First-principles data

Formula & Symmetry & System & Functional & Remark & log10 P (permeability in atoms/m/s, T = 100 °C) & log10 P (permeability in atoms/m/s, T = 400 °C) & log10 P (permeability in atoms/m/s, T = 800 °C) \\
\hline
AlN$_{2}$Ti & I4$_{1}$/amd, tetragonal & migration of the Cl interstitial, stable site: Cl in place of N, N pushed out, fastest path inside the (001) plane, 1 bar partial pressure of both HCl and H$_{2}$, dilute, no compound forming & PBEsol + harmonic transition-state theory on rescaled r2SCAN geometries and vibrations & not checked against measurements; the small cell strains the interstitial, raising its energy; the small cell strains the saddle, raising its energy; a lower path may have been missed & -140.2 & -70.4 & -37.9 \\
Al$_{3}$Ti & I4/mmm, tetragonal & migration of the Br interstitial, resting configuration: Br substituting for Al, displaced Al atom pushed off its site, maximum-diffusivity direction within the (001) plane, P_Br$_{2}$ = 1 bar, dilute solution assumed, no compound formed & r2SCAN + harmonic transition-state theory & not checked against measurements; one saddle of the network is mostly a move of host atoms, with an assumed prefactor & -61.5 & -26.4 & -10.1 \\
MoP & P$\bar{6}$m2, hexagonal & migration of the F interstitial, fastest diffusion direction [001], 1 bar F$_{2}$, dilute limit assumed, compound formation neglected & RPBE + harmonic transition-state theory on rescaled r2SCAN geometries and vibrations & not checked against measurements & -30.0 & -8.4 & 1.7 \\